Computed values

At the PBEsol on r²SCAN geometries level, Rh_Cu in a-Cu50Zr50 (averaged over the different sites) (remark: not checked against measurements; a learned potential made the glass; some hops end in hardly any well; sites were chosen for an easy hop of the host's atom) shows an activation barrier for a jump into an adjacent vacant Cu site of 0.86 eV.
At the PBEsol on r²SCAN geometries level, Ag on Cu's site in amorphous Cu50Zr50 (mean over sites) (remark: not checked against measurements; a learned potential made the glass; only 1 site gave a value; sites were chosen for an easy hop of the host's atom) shows an activation barrier for a jump into an adjacent vacant Cu site of 1.54 eV.
According to PBEsol on r²SCAN geometries, Ti_Cu in a-Cu50Ta50 (averaged over the different sites) (remark: not checked against measurements; a learned potential made the glass; only 1 site gave a value; sites were chosen for an easy hop of the host's atom) has an activation barrier for a jump into an adjacent vacant Cu site of 0.58 eV.